Simulation summary

TASK run on wolframite-type FeVO4 in P2/c (remark: not the ground state) finished: magnetic moment per atom = 0.83 Bohr magnetons per atom